DFT results

Hf₅Sc₃N₈ (space group R3̄m); DFT (r2SCAN); vibrational free energy (50 K) 64 meV/atom; vibrational free energy (100 K) 63 meV/atom; vibrational free energy (200 K) 54 meV/atom; vibrational free energy (298 K) 38 meV/atom; vibrational free energy (600 K) -48 meV/atom; vibrational free energy (1000 K) -217 meV/atom
Zn₂MgTe₃ (space group Cc); r²SCAN+rVV10; vibrational free energy (50 K) 25 meV/atom; vibrational free energy (100 K) 19 meV/atom; vibrational free energy (200 K) -6 meV/atom; vibrational free energy (298 K) -42 meV/atom; vibrational free energy (600 K) -197 meV/atom; vibrational free energy (1000 K) -461 meV/atom